Task: estimate the HSE result for monoclinic Te6TiVZr (No. 8) (+1.6% biaxial strain parallel to (001), zero out-of-plane strain).
Answer: density of electronic states g(E) within roughly 0.2 eV on either side of the Fermi level 0.191 states/eV per atom, spin polarisation in the vicinity of the Fermi level 8.15 % and maximum local spin moment 1.992 μB

Task: estimate the r²SCAN result for AlB2-type tantalum diboride (No. 191).
Answer: density of electronic states g(E) within roughly 0.2 eV on either side of the Fermi level 0.323 states/eV per atom and average v_F 9.092 10⁵ m/s

Task: estimate the r²SCAN result for epsilon-niobium(III) nitride (No. 194) (P = 1.5 GPa, initial space group P63/mmc).
Answer: density of electronic states g(E) within roughly 0.2 eV on either side of the Fermi level 0.553 states/eV per atom

Q: What does WC give for HfTa2CrC4 (C2/m)?
A: The density of electronic states g(E) within roughly 0.2 eV on either side of the Fermi level is 0.253 states/eV per atom, the spin polarisation in the vicinity of the Fermi level is -14.48 % and the maximum local spin moment is 2.269 μB.

Task: estimate the r²SCAN result for tetragonal PdV5 (No. 123) (+1.6% biaxial strain parallel to (001), zero out-of-plane strain).
Answer: density of electronic states g(E) within roughly 0.2 eV on either side of the Fermi level 1.053 states/eV per atom, energy relative to the unstrained structure 9.096 meV/atom and mean in-plane stress σ_∥ (positive = tensile) 6.706 GPa

Task: estimate the GGA-PBEsol result for tetragonal Cr4Ta3 (No. 139).
Answer: density of electronic states g(E) within roughly 0.2 eV on either side of the Fermi level 0.767 states/eV per atom, Voigt–Reuss–Hill shear modulus 81.35 GPa, Hill-averaged Young's modulus 219.4 GPa, c11 418.9 GPa, c12 145.7 GPa and c13 158.9 GPa

Q: What does r²SCAN give for cubic Li3Tl (No. 225)?
A: The density of electronic states g(E) within roughly 0.2 eV on either side of the Fermi level is 0.365 states/eV per atom, the average v_F is 9.149 10⁵ m/s, the Voigt–Reuss–Hill shear modulus is 14.66 GPa, the Hill-averaged Young's modulus is 36.83 GPa, the c11 is 32.61 GPa and the c12 is 21.46 GPa.

Task: estimate the HSE06+D3(BJ) result for In3Te4 (R-3m).
Answer: density of electronic states g(E) within roughly 0.2 eV on either side of the Fermi level 0.185 states/eV per atom

Q: What does LDA (VWN) give for trigonal In3Ni2 (No. 164) (+1.2% [0001] uniaxial strain)?
A: The density of electronic states g(E) within roughly 0.2 eV on either side of the Fermi level is 0.333 states/eV per atom.

Q: What does LDA give for rhombohedral Cl6MoV (No. 148)?
A: The density of electronic states g(E) within roughly 0.2 eV on either side of the Fermi level is 1.289 states/eV per atom, the spin polarisation in the vicinity of the Fermi level is -16.74 % and the maximum local spin moment is 2.077 μB.

Q: What does GGA-PBEsol give for orthorhombic Ag3Co2Ir3 (No. 38) (with the lattice vectors of Co2Ag3Cu3)?
A: The density of electronic states g(E) within roughly 0.2 eV on either side of the Fermi level is 1.093 states/eV per atom, the spin polarisation in the vicinity of the Fermi level is -19.19 % and the maximum local spin moment is 1.059 μB.

Q: What does r²SCAN give for CrPt4Ni3 (I4/mmm) (-3.6% uniaxial strain along [001], other dimensions held)?
A: The density of electronic states g(E) within roughly 0.2 eV on either side of the Fermi level is 0.998 states/eV per atom, the spin polarisation in the vicinity of the Fermi level is -32.69 % and the maximum local spin moment is 2.768 μB.

Q: What does OFR2 give for ZrIrCo4 (F-43m)?
A: The density of electronic states g(E) within roughly 0.2 eV on either side of the Fermi level is 1.144 states/eV per atom, the spin polarisation in the vicinity of the Fermi level is -61.15 % and the maximum local spin moment is 1.531 μB.

Q: What does GGA-PBEsol give for rhombohedral C2N2TaTi3 (No. 166) (+1.5% (10-10) biaxial strain)?
A: The density of electronic states g(E) within roughly 0.2 eV on either side of the Fermi level is 0.357 states/eV per atom, the energy relative to the unstrained structure is 8.342 meV/atom and the mean in-plane stress σ_∥ (positive = tensile) is 8.924 GPa.

Task: estimate the MS-PBEl result for cubic AsRu3 (No. 223).
Answer: density of electronic states g(E) within roughly 0.2 eV on either side of the Fermi level 1.635 states/eV per atom

Q: What does GGA-PBEsol give for monoclinic AgCu6Ni (No. 10) (at 7.5 GPa)?
A: The density of electronic states g(E) within roughly 0.2 eV on either side of the Fermi level is 0.354 states/eV per atom.

Q: What does HLE17 give for orthorhombic Ge3Mg2 (No. 58)?
A: The density of electronic states g(E) within roughly 0.2 eV on either side of the Fermi level is 0.318 states/eV per atom.

Task: estimate the GGA-PBEsol result for tetragonal BiO6Pb2Ta (No. 123) (at 6 GPa).
Answer: density of electronic states g(E) within roughly 0.2 eV on either side of the Fermi level 0.225 states/eV per atom

Task: estimate the r²SCAN result for tetragonal Ag5Al4Co (No. 123).
Answer: density of electronic states g(E) within roughly 0.2 eV on either side of the Fermi level 0.427 states/eV per atom, spin polarisation in the vicinity of the Fermi level -23.83 % and maximum local spin moment 1.819 μB

Q: What does LAK give for tetragonal Ga5IrNb (No. 123) (with the lattice vectors of ZrIrGa5)?
A: The density of electronic states g(E) within roughly 0.2 eV on either side of the Fermi level is 0.453 states/eV per atom.

Q: What does AM05 give for MgCd3O4 (Pmmm)?
A: The density of electronic states g(E) within roughly 0.2 eV on either side of the Fermi level is 0.085 states/eV per atom.

Task: estimate the AM05 result for cubic Cu3Ti (No. 225).
Answer: density of electronic states g(E) within roughly 0.2 eV on either side of the Fermi level 0.755 states/eV per atom and average v_F 3.256 10⁵ m/s

Task: estimate the GGA-PBEsol result for monoclinic Au3Co3Sn2 (No. 6) (with the lattice vectors of Co3Cu3Sn2).
Answer: density of electronic states g(E) within roughly 0.2 eV on either side of the Fermi level 0.653 states/eV per atom

Q: What does rev-vdW-DF2 give for orthorhombic AlIn2PdRh2Zr3 (No. 38) (-2% (001) biaxial strain)?
A: The density of electronic states g(E) within roughly 0.2 eV on either side of the Fermi level is 0.503 states/eV per atom.

Q: What does vdW-DF3-opt2 give for tetragonal AuGa6La (No. 123)?
A: The density of electronic states g(E) within roughly 0.2 eV on either side of the Fermi level is 0.291 states/eV per atom.

Task: estimate the GGA-PBEsol result for tetragonal AuGaSeTe (No. 99).
Answer: density of electronic states g(E) within roughly 0.2 eV on either side of the Fermi level 0.366 states/eV per atom

Task: estimate the GGA-PBEsol result for Ni2Se3 (P21/m) (on the lattice of Ti2Se3).
Answer: density of electronic states g(E) within roughly 0.2 eV on either side of the Fermi level 0.801 states/eV per atom

Q: What does HSE give for monoclinic MoTi2 (No. 12)?
A: The density of electronic states g(E) within roughly 0.2 eV on either side of the Fermi level is 0.755 states/eV per atom.

Q: What does MS1 give for Nb3Si2 (P4/mbm) (+1.6% biaxial strain in the (100) plane)?
A: The density of electronic states g(E) within roughly 0.2 eV on either side of the Fermi level is 0.627 states/eV per atom.

Task: estimate the MS-B86bl result for tetragonal CoCu4Ni2Pt (No. 107).
Answer: density of electronic states g(E) within roughly 0.2 eV on either side of the Fermi level 0.669 states/eV per atom, spin polarisation in the vicinity of the Fermi level -34.70 % and maximum local spin moment 1.996 μB

Q: What does rev-vdW-DF2 give for trigonal MoS6SnTa (No. 156) (at 4.5 GPa)?
A: The density of electronic states g(E) within roughly 0.2 eV on either side of the Fermi level is 0.322 states/eV per atom.

Task: estimate the PBEsol+SOC result for BaAg2 (P6/mmm).
Answer: density of electronic states g(E) within roughly 0.2 eV on either side of the Fermi level 0.412 states/eV per atom and average v_F 5.938 10⁵ m/s